DFT results

Ge8Te7Se in R3m
functional: hybrid DFT (HSE06)
theoretical SOC-corrected band gap: 0.53 eV

La2Si2O7(001) grown on Bi2TeO6(110)
functional: r2SCAN+rVV10 with HSE06 band edges
E_v(La2Si2O7) - E_v(Bi2TeO6): 0.733 eV
E_c(La2Si2O7) - E_c(Bi2TeO6): 4.71 eV